[DFT-HSE06] Cu2 Se2 Sr1 [#164]: volume per atom = 21 Å^3/atom
[PET-MAD-S 1.6 (machine-learned potential)] B3NPAs [Cm], (010) surface, 5.9 Å film: surface energy γ = 0.2 J/m2
[DFT-r2SCAN] CuAlSeTe [I212121], neutral Cu vacancy, 32-atom cell, from the pure elements: defect formation energy = 0.4 eV
[HISS] Hf3Co3Ga [Cmcm]: electronic DOS in a window of about ±0.4 eV centered on the Fermi energy = 0.457 states/eV per atom
[DFT (LDA)] Pb2Bi2S5 [P-3m1] (remark: doubtful: it includes the strain energy of another functional's geometry): E_form = -0.5 eV atom⁻¹
[DFT (LDA)] N2 Ti1 Zr1 [#164]: electronic DOS in a window of about ±0.4 eV centered on the Fermi energy = 0.371 states/eV per atom
[DFT-r2SCAN] Zr5Ge4 [P63/mcm], Hf substituting for Zr (7-fold site), 1 in 20: electronic DOS in a window of about ±0.4 eV centered on the Fermi energy = 0.479 states/eV per atom
[vdW-DF] La1 Ni1 P2 V1 [#119]: calculated E_gap = 0.0 eV
[rVV10] Cl1 O3 Tl1 [#160] (remark: doubtful): hole effective mass (harmonic mean over directions) = 1.604 m_e
[DFT-r2SCAN] Fe1 Ir1 La1 Si2 [#119], (100) slab, film thickness 8.1 Å: electron work function = 3.9 eV
[DFT-HSE06] Cd2 Pb8 S3 Se6 Te1 [#6] (remark: doubtful: it includes the strain energy of another functional's geometry): energy of mixing ΔE_mix (reference states: Pb4CdS2Se3 and Pb4CdTe2Se3, both in space group R3m) = 9.160 meV/atom
[DFT-r2SCAN] Cl1 Eu1 F1 [#129], (100) slab, film thickness 10.1 Å: highest spin moment of any atom = 6.859 μ_B
[DFT-HSE06] Al1 In2 N6 Sc3 [#164], substitutional O on the N site (site 3 of 3), site fraction 1/18: calculated widest band gap in the vicinity of the Fermi level = 2.655 eV, calculated HOMO-LUMO gap = 0.000 eV
[DFT-r2SCAN] Sb1 Sc6 Se5 [#12]: unit cell dimension a = 6.780 angstrom, lattice constant b = 11.74 angstrom, lattice parameter c = 6.783 angstrom, calculated density = 5.132 g/cm^3, average distance from each atom to its closest neighbor = 2.726 angstrom, angle between the a and c axes of the conventional cell = 109.5 deg
[DFT-HSE06] Ag2 O4 Si1 Zn1 [#7]: average bond length from Si to its 4 closest atoms = 1.638 angstrom
[DFT (LDA)] Al1 C1 Mo2 [#160], (11-20) slab, film thickness 4.5 Å (remark: doubtful: it includes the strain energy of another functional's geometry): surface energy γ = 2.9 J/m2
[DFT (LDA)] Au2 Rh1 Zn3 [#123], (110) slab, film thickness 6.4 Å: calculated E_gap = 0.0 eV
[DFT-r2SCAN] Nb6 Si5 [#15], neutral Nb-site vacancy (5-fold site), 44-atom supercell: electronic DOS in a window of about ±0.4 eV centered on the Fermi energy = 0.496 states/eV per atom
[OFR2] Al3 B2 Fe4 [#123], substitutional Zn on the Al site (next to 2 Al, 4 B and 8 Fe), site fraction 1/12: electronic DOS in a window of about ±0.4 eV centered on the Fermi energy = 0.609 states/eV per atom
[HSE06+D3(BJ)] Nb1 S5 Te1 W2 [#8], nanosheet, 1-layer slab: electronic DOS in a window of about ±0.2 eV centered on the Fermi energy = 0.237 states/eV per atom
[DFT (LDA)] Au1 Ca3 Pd2 [#65]: electronic DOS in a window of about ±0.4 eV centered on the Fermi energy = 0.363 states/eV per atom
[vdW-DF2] Ni2GeO4 [Fd-3m], Pb substituting for Ge, 1 in 4: substitution energy = 2.1 eV
[DFT-r2SCAN] ζ-Ti4N3 (remark: doubtful: the average over energy may be far from the value at the Fermi level itself, and can even change the other way): electronic DOS in a window of about ±0.4 eV centered on the Fermi energy = 0.451 states/eV per atom
[TM] Ca3MgMo4O16 [C2] (remark: doubtful: it includes the strain energy of another functional's geometry): E_form = -2.5 eV atom⁻¹